Calculated properties

rev-vdW-DF2 predicts that Hf(HI)(NH)I adsorbed on Hf/N-terminated HfN(100) (remark: the program warned about an electronic state; some starts fell apart, so it may be short-lived) has a shortest interfacial Hf–N bond, adsorbate Hf to surface N of 2.13 angstrom, a minimum Hf-Hf bond length between adsorbate and surface of 3.07 angstrom, a shortest interfacial I–Hf bond, adsorbate I to surface Hf of 3.09 angstrom, a shortest interfacial N–Hf bond, adsorbate N to surface Hf of 2.10 angstrom, a longest Hf-I bond length in the adsorbate of 2.87 angstrom and an iodine–hydrogen bond length in the adsorbate of 1.89 angstrom.